Computed values

compound & system & method & lowest Hirshfeld spin population among the chlorine atoms & maximum Hirshfeld net spin (α − β) at any one chlorine centre \\
\hline
gaseous MoFCl5⁻ & doublet, anion of: pentachlorofluoromolybdenum & ωB97X-D3(BJ) & -0.01 & 0.06 \\
gaseous SiPhCl3⁻ & doublet, anion of: trichloro(phenyl)silane & ωB97X-D3(BJ) & 0.04 & 0.18 \\
gaseous AsOCl3⁺ & doublet, cation of: trichlorooxoarsenic & ωB97X-D3(BJ) & 0.00 & 0.05 \\
gaseous ZrHCl3⁺ & doublet, rearranged, cation of: trichlorohydridozirconium & ωB97X-D3(BJ) & 0.01 & 0.03 \\
gaseous Ti(SiMe3)Cl3⁻ & doublet, anion of: trichloro(trimethylsilyl)titanium & ωB97X-D3(BJ) & 0.01 & 0.04 \\
gaseous WHCl4 & name: tetrachlorohydridotungsten & ωB97X-D3(BJ) & 0.02 & 0.08 \\
gaseous Si(allyl)Cl3⁻ & doublet, anion of: (allyl)trichlorosilane & ωB97X-D3(BJ) & 0.05 & 0.18 \\
gaseous SiMeCl3⁻ & doublet, anion of: trichloro(methyl)silane & ωB97X-D3(BJ) & 0.05 & 0.17 \\